DFT results

| Crystal | Symmetry | Method | Remark | Result |
|---|---|---|---|---|
| intermetallic Ti3Ru2Pt | No. 123 | r2SCAN | - | Ti–Ru nearest-neighbor distance 2.64 angstrom; Ti–Pt nearest-neighbor distance 2.71 angstrom |
| V2RhC (vanadium rhodium carbide) | No. 160 | r2SCAN | - | shear modulus 95.3 GPa; E-modulus 254 GPa; Poisson's ratio 0.33; density ρ 7.92 g cm⁻³; inverse volume compressibility 255 GPa; AU 0.42 |
| KAgO (potassium silver oxide) | No. 139 | r2SCAN | - | electric field gradient (EFG) Vzz at potassium nuclei -2.82 ×10²¹ V/m²; potassium electric field gradient (EFG) asymmetry parameter 0.89; magnitude of e²qQ/h at the K site 4.11 MHz; highest NQR transition frequency for K 2.31 MHz; electric field gradient (EFG) Vzz at silver nuclei -22.3 ×10²¹ V/m²; silver electric field gradient (EFG) asymmetry parameter 0.14 |
| Pr4As3 | I-43d | r2SCAN+rVV10 | metallic, and in good metals electrons carry most of the heat | K/G 2.16; compressional wave velocity 4.13 km/s; transverse sound velocity 2.21 km/s; Debye sound velocity vD 2.47 km/s; Debye temperature 246 K; minimum lattice thermal conductivity 0.53 W/m-K |
| ordered K0.4Na0.6H | No. 12 | r2SCAN | - | electron effective mass 0.59 m₀ |
| SrRh(PO4)2 | No. 12 | r2SCAN | - | distance to the convex hull 28 meV per atom; crystal binding energy relative to isolated atoms 5.32 eV/atom; density ρ 4.16 g cm⁻³ |
| intermetallic CaMg3Al8 | No. 156 | r2SCAN | - | unscreened Drude plasma energy 5.43 eV; smallest principal Drude plasma energy ħω_p 4.79 eV; lowest bulk plasmon energy 14.00 eV; plasmonic figure of merit −ε′/ε″ at 633 nm 0.99; solar absorptance αs (opaque) 19 %; visible light transmission (VLT) through a 10 nm film 14 % |
| MnFeAs (manganese iron arsenide) | No. 62 | r2SCAN | - | magnetization M 0.64 μB/atom |